Relaxed structures from a DFT study of the gas-phase addition MoO2(acac)2 + BCl3 → MoO(BCl2O)(acac)2Cl; acac: acetylacetonate

They can include metastable forms and fragments. Learned potentials proposed many of the starting structures.

A free molecule (1 B, 10 C, 3 Cl, 14 H, 1 Mo and 6 O atoms, singlet), relaxed in ωB97X-D3(BJ):
35
pbc="F F F"
Mo -0.642 1.513 -0.657
C 0.314 -2.758 -1.194
H -0.549 -2.913 -1.86
H 1.164 -3.359 -1.543
H 0.012 -3.084 -0.186
C 0.624 -1.288 -1.16
O -0.315 -0.547 -0.715
C 1.855 -0.792 -1.588
H 2.607 -1.492 -1.949
C 2.161 0.582 -1.605
C 3.498 1.05 -2.112
H 4.207 0.223 -2.245
H 3.911 1.8 -1.422
H 3.335 1.549 -3.082
O 1.387 1.517 -1.237
C 1.913 0.227 2.718
H 1.821 -0.46 3.568
H 2.675 -0.15 2.019
H 2.248 1.214 3.07
C 0.616 0.385 1.971
O 0.635 1.237 1.032
C -0.528 -0.341 2.337
H -0.484 -1.056 3.157
C -1.755 0.021 1.796
C -3.05 -0.53 2.316
H -2.903 -1.199 3.173
H -3.708 0.306 2.6
H -3.547 -1.072 1.496
O -1.897 0.872 0.841
Cl -0.597 1.326 -3.019
O -0.376 3.106 -0.376
O -2.491 1.835 -1.217
B -3.54 1.093 -1.508
Cl -5.106 1.863 -1.792
Cl -3.493 -0.68 -1.623

The reactants' complex (1 B, 10 C, 3 Cl, 14 H, 1 Mo and 6 O atoms, singlet), relaxed in ωB97X-D3(BJ):
35
pbc="F F F"
Mo -1.171 0.687 -1.004
C 2.928 2.233 -0.574
H 3.928 1.87 -0.843
H 2.773 3.241 -0.99
H 2.844 2.316 0.521
C 1.838 1.33 -1.074
O 0.65 1.704 -0.81
C 2.143 0.164 -1.803
H 3.186 -0.104 -1.962
C 1.154 -0.589 -2.426
C 1.455 -1.772 -3.289
H 2.533 -1.952 -3.385
H 0.958 -2.647 -2.84
H 1.006 -1.619 -4.282
O -0.104 -0.307 -2.33
C 0.642 -1.901 2.206
H 1.525 -2.191 1.62
H -0.1 -2.712 2.116
H 0.898 -1.764 3.264
C 0.004 -0.686 1.603
O -0.003 -0.603 0.353
C -0.601 0.302 2.445
H -0.516 0.188 3.525
C -1.375 1.322 1.957
C -2.09 2.291 2.849
H -3.175 2.168 2.699
H -1.829 3.319 2.557
H -1.848 2.127 3.906
O -1.593 1.544 0.678
O -2.398 -0.567 -0.97
O -1.813 1.852 -1.985
Cl -4.416 -2.297 -1.416
B -2.849 -1.94 -0.561
Cl -1.518 -3.133 -1.031
Cl -3.062 -1.874 1.278

The reactants' complex (1 B, 10 C, 3 Cl, 14 H, 1 Mo and 6 O atoms, singlet), relaxed in ωB97X-V:
35
pbc="F F F"
Mo -1.167 0.685 -0.999
C 2.93 2.243 -0.583
H 3.933 1.889 -0.856
H 2.765 3.25 -0.999
H 2.848 2.326 0.513
C 1.846 1.331 -1.08
O 0.655 1.695 -0.809
C 2.155 0.168 -1.814
H 3.2 -0.093 -1.982
C 1.163 -0.591 -2.428
C 1.461 -1.772 -3.296
H 2.539 -1.947 -3.403
H 0.971 -2.652 -2.845
H 1.001 -1.619 -4.285
O -0.097 -0.317 -2.318
C 0.653 -1.901 2.218
H 1.536 -2.187 1.628
H -0.086 -2.718 2.131
H 0.912 -1.763 3.277
C 0.008 -0.688 1.617
O -0.003 -0.604 0.366
C -0.603 0.298 2.46
H -0.519 0.186 3.541
C -1.374 1.32 1.967
C -2.093 2.292 2.853
H -3.178 2.173 2.696
H -1.827 3.321 2.563
H -1.859 2.128 3.914
O -1.584 1.543 0.685
O -2.389 -0.575 -0.957
O -1.812 1.846 -1.983
Cl -4.441 -2.256 -1.45
B -2.875 -1.949 -0.57
Cl -1.56 -3.162 -1.043
Cl -3.107 -1.9 1.271

An intermediate (1 B, 10 C, 3 Cl, 14 H, 1 Mo and 6 O atoms, singlet), relaxed in ωB97X-D3(BJ):
35
pbc="F F F"
Mo -0.725 0.768 -0.376
C 2.07 0.385 2.904
H 2.793 0.981 2.325
H 2.366 -0.672 2.814
H 2.099 0.689 3.958
C 0.707 0.562 2.3
O 0.601 0.161 1.086
C -0.367 1.064 3.031
H -0.224 1.384 4.062
C -1.662 0.858 2.531
C -2.876 0.995 3.404
H -3.437 0.048 3.385
H -3.53 1.768 2.973
H -2.618 1.257 4.438
O -1.896 0.489 1.334
C 3.229 0.616 -2.287
H 3.761 1.045 -1.426
H 3.856 -0.141 -2.775
H 3.029 1.438 -2.993
C 1.912 0.053 -1.826
O 1.198 0.884 -1.164
C 1.555 -1.262 -2.135
H 2.238 -1.858 -2.74
C 0.374 -1.853 -1.663
C 0.018 -3.272 -1.995
H -0.9 -3.25 -2.604
H 0.817 -3.789 -2.544
H -0.218 -3.815 -1.068
O -0.461 -1.227 -0.936
O -2.485 0.551 -0.92
O -0.546 2.377 -0.049
Cl -3.061 -0.986 -3.103
B -2.768 0.619 -2.305
Cl -0.908 1.228 -2.859
Cl -3.941 1.905 -2.777
